Task: estimate the HSE06 hybrid DFT result for Hf on the Mg site in magnesium oxide (MgO) (charge 0, spin 1, about C2h symmetry, nucleus: O with 5 Mg at 2.02 to 2.18 Å and 1 Hf at 2.22 Å, 2.22 Å from the atom with the most spin, mean of 2 alike).
Answer: principal ¹⁷O hyperfine value (smallest in size) -4.89 MHz, principal ¹⁷O hyperfine value (middle in size) -10.7 MHz, principal ¹⁷O hyperfine value (largest in size) -13.9 MHz and core-polarization part of the isotropic ¹⁷O hyperfine coupling 2.44 MHz

Task: estimate the HSE06 hybrid DFT result for Ga on the Hf site next to W on the Hf site in HZO (HfZrO₄) (Pc) (polar orthorhombic phase, Hf and Zr in alternate (001) planes, charge -2, spin 3/2, about C1 symmetry, nucleus: O with 1 Hf at 2.03 Å and 2 Zr at 2.03 to 2.15 Å, 2.86 Å from the atom with the most spin).
Answer: principal ¹⁷O hyperfine value (smallest in size) -7.65 MHz, principal ¹⁷O hyperfine value (middle in size) -7.66 MHz, principal ¹⁷O hyperfine value (largest in size) -10.4 MHz and core-polarization part of the isotropic ¹⁷O hyperfine coupling 0.41 MHz

Q: What does HSE06 hybrid DFT give for P on the Si site next to Y on the Zr site in zirconium silicate (ZrSiO₄) (I4₁/amd) (charge +1, spin 1/2, about Cs symmetry, nucleus: O with 1 Si at 1.69 Å, 1 Zr at 2.28 Å and 1 Y at 2.50 Å, with the most spin)?
A: The principal ¹⁷O hyperfine value (smallest in size) is 66.3 MHz, the principal ¹⁷O hyperfine value (middle in size) is 67.0 MHz, the principal ¹⁷O hyperfine value (largest in size) is -270 MHz and the core-polarization part of the isotropic ¹⁷O hyperfine coupling is 94.2 MHz.

Task: estimate the HSE06 hybrid DFT result for Sn on the Ga site next to a vacancy on the Ga sublattice in beta-gallium oxide (C2/m) (charge -1, spin 1/2, on the Ga site with 4 O at a mean 1.84 Å and the Ga site with 4 O at a mean 1.84 Å, about Cs symmetry, nucleus: O with 3 Ga at 1.86 to 2.04 Å, 2.73 Å from the atom with the most spin, mean of 2 alike) (remark: this charge is never the stable one).
Answer: principal ¹⁷O hyperfine value (smallest in size) 1.63 MHz, principal ¹⁷O hyperfine value (middle in size) 1.75 MHz, principal ¹⁷O hyperfine value (largest in size) -13.6 MHz and core-polarization part of the isotropic ¹⁷O hyperfine coupling 4.01 MHz